Simulation summary

crystal, symmetry, case, functional, remark, ΔEf [eV/atom]
CdPb3Se2Te2, R3m, -, HSE06, -, -0.51
V2Se3SH2, Cm, -, r²SCAN+D3(BJ), -, -0.65
AgPAsN, "C2, #5", "C2 chemical order, 36% hetero-pairs", PBEsol, -, 0.11
Hf2N2Se, "P63/mmc, #194", -, AM05, doubtful: it includes the strain energy of another functional's geometry, -1.69
TiSeTe, "P21/m, #11", -, optB88-vdW, doubtful: it includes the strain energy of another functional's geometry, -1.00
Cs4CdZnPb2, "C2/m, #12", -, PBEsol, -, -0.15
Sc5PdGe4, "P4/mmm, #123", -, PBEsol, -, -0.73
Pt2Cu3Al2, "R3m, #160", -, r2SCAN, -, -0.25
AgZnInSe3, Cm, -, MACE-MPA-0+D3(BJ) (machine-learned potential), -, -0.47
BAl4AsSb4, "Imm2, #44", -, PBEsol, -, 0.06
ordered Sr0.5Ca0.5Bi3, "Amm2, #38", -, MACE-MPA-0 (machine-learned potential), -, -0.43
La2SnCl2, R-3m, -, PET-OMat-S+D3(BJ) (machine-learned potential), -, -1.78